Calculated properties

| formula | system | theory | remark | result |
|---|---|---|---|---|
| N2 interstitial in amorphous Ga-Zn oxide with a cation ratio of Ga:Zn = 1:5 | E_C − E_F = 0 eV, reference: N2(g) | DFT-HSE06 | a learned potential made the glass; not checked against measurements; without dispersion | standard deviation σ of ΔE_f(q = 0) over sites adjoining voids 0.38 eV |
| one added water molecule (whole or as two hydroxyls) in amorphous In-Ga-Zn oxide (In:Ga:Zn = 1:2:1) | Fermi level at the conduction band minimum, against water vapour | DFT-HSE06 | a learned potential made the glass; not checked against measurements, and a related check on crystals missed; without dispersion | site-to-site scatter (1σ) of the formation energy next to voids, q = 0, two hydroxyls 0.33 eV; spread (standard deviation) of the formation energy across near-void sites, charge state 0, as a whole molecule 0.23 eV |
| one added water molecule (whole or as two hydroxyls) in amorphous Ga-Zn oxide (Ga:Zn = 5:1) | Fermi level at the conduction band minimum, against water vapour | DFT-HSE06 | a learned potential made the glass; not checked against measurements, and a related check on crystals missed; without dispersion | site-to-site scatter (1σ) of the formation energy next to voids, q = 0, two hydroxyls 0.38 eV; spread (standard deviation) of the formation energy across near-void sites, charge state 0, as a whole molecule 0.41 eV |